Computed values

Within r²SCAN+rVV10, InScSeTe2 (R-3m) is found to have a lowest optical phonon at the zone centre (negative if imaginary) of -27.34 cm⁻¹.
InGa4N2As3 (R3m) (at 1.5 GPa) was studied in PBEsol, where its volume equals 18.5 Å³ per atom.
monoclinic SnPbGe₃Si₃ (#6) ((001) plane strained biaxially by +0.8%) was studied in GFN1-xTB (tight binding) (remark: without LO-TO splitting), where its highest zone-center phonon equals 322 cm⁻¹.
trigonal ordered Mg₀.₅Hg₀.₅Te (#156) was studied in PBEsol, where its bulk modulus equals 39 GPa.
rhombohedral YTiN₂ (#166) was studied in HSE06, where its calculated band gap equals 0.00 eV.
Within PET-OMAD-S (machine-learned potential), TiAu4 (I4/m) (+1.6% biaxial strain in the (110) plane) (remark: without LO-TO splitting) is found to have a highest zone-center phonon of 200 cm⁻¹.
trigonal AlSbO₄ (#152) (keeping the AlAsO₄ lattice) was studied in r2SCAN, where its lowest optical phonon at the zone centre (negative if imaginary) equals 13.88 cm⁻¹, its mean electronic relative permittivity equals 3.021, its long-wavelength refractive index (mean over directions) equals 1.738 and its birefringence (extraordinary less ordinary index) equals 0.010.
monoclinic CsAgAsCl₆ (#5) (+1% axial strain along [001] at fixed cross-section) was studied in SCAN+rVV10 (remark: doubtful: the average over energy may be far from the value at the Fermi level itself, and can even change the other way), where its density of states within about 0.2 eV of the Fermi level equals 0.582 states/eV per atom.
Within HSE06, tetragonal Cs₂RhClBr₅ (#107) is found to have a volume of 35.6 Å³ per atom.
Within HSE06, Mg2RhAu4 (I4/mmm) is found to have a calculated band gap of 0.00 eV.
Within PET-MAD-S 1.6 (machine-learned potential), rhombohedral InGaPSb (#160) (remark: without LO-TO splitting) is found to have a highest zone-center phonon of 344 cm⁻¹.
Within r²SCAN+D4, cubic Cs₂SrCdCl₆ (#225) is found to have a volume of 32.1 Å³ per atom.
Within PBEsol, Gd5In (P4/mmm) is found to have a transverse speed of sound in a polycrystal of 1.624 km/s and an elastic Debye temperature of 174.4 K.
Within PBEsol, cubic Be₄S₃O (#215) (keeping the Be₄Se₃O lattice) is found to have a calculated smallest direct gap of 2.393 eV.
Within HSE06, tetragonal Sn₃Ge₂C (#119) (-2% strain applied along the [001] axis) is found to have a lowest optical phonon at the zone centre (negative if imaginary) of 51.55 cm⁻¹.
Within PBEsol, rhombohedral InAlPSb (#160) (-3.6% biaxial (0001) strain at constant perpendicular cell length) is found to have a density of states within about 0.2 eV of the Fermi level of 0.163 states/eV per atom, a mean Fermi velocity of 4.328 10⁵ m/s, an energy relative to the unstrained cell of 29.17 meV/atom and a mean in-plane stress, positive in tension of -4.908 GPa.